Formula & Space group & Functional & Remark & E$_{mix}$ (ref. Hf$_3$Pd$_2$Al$_3$ and Nb$_3$Pd$_2$Al$_3$, both P-62m) [meV atom⁻¹] \\
\hline
Hf$_5$NbPd$_4$Al$_6$ & Amm2 & DFT-HSE06 & doubtful: the cell and its end members may not have kept one structure & 5.708 \\